crystal, space group, case, theory, result
Al₄Ga₂N₃P₃, Cm, "(100) in-plane biaxial strain of +2%, no out-of-plane cell relaxation", HSE, mean NN distance 2.048 Å; shortest bond length from Al to its first coordination sphere 1.897 Å; maximum distance from Al to its first-shell neighbors 2.040 Å
CrCu₂Cl₆, R3, at the lattice parameters of Cu₂MoCl₆, r2SCAN+D3(BJ), mean NN distance 2.222 Å; average nearest-neighbor distance at the 6-coordinate Cr site 2.359 Å
SnCdS₂, Pmmm, at the lattice parameters of SnPbS₂, r²SCAN, mean NN distance 2.887 Å; average nearest-neighbor distance at the 6-coordinate Cd site 2.890 Å
L10 IrTi, -, sheared by +1.8% between the [001] and [100] axes, r²SCAN, mean NN distance 2.686 Å; shortest bond length from Ir to its first coordination sphere 2.686 Å; maximum distance from Ir to its first-shell neighbors 2.920 Å
Au₃Co₃Fe, Cm, "uniaxial strain ∥ [100]: +3%, transverse dimensions constant", GGA-PBEsol, mean NN distance 2.518 Å; shortest bond length from Au to its first coordination sphere 2.643 Å; maximum distance from Au to its first-shell neighbors 2.946 Å
Ag2Co8Ni, C2/m, on the lattice of Rh2Co8Ni, r²SCAN, mean NN distance 2.396 Å; average nearest-neighbor distance at the 12-coordinate Ag site 2.620 Å
bismuth nickelate, R3c, "uniaxial strain ∥ [0001]: +2%, transverse dimensions constant", r²SCAN, mean NN distance 2.021 Å; shortest bond length from Ni to its first coordination sphere 1.943 Å; maximum distance from Ni to its first-shell neighbors 1.974 Å
In3Ga3Al4P6As4, Cm, on the lattice of In3Ga3Al4P6Sb4, r²SCAN, mean NN distance 2.500 Å; average nearest-neighbor distance at the 4-coordinate As site 2.569 Å